crystal  space group  theory  volume-normalised absorption cross-section of a small spherical particle in water over 400–700 nm [μm²/μm³]  volume-normalised absorption cross-section of a small spherical particle in water over 700–1350 nm [μm²/μm³]
Pd3Au3Zn2  P-62m, no. 189  DFT-r2SCAN  21  5.7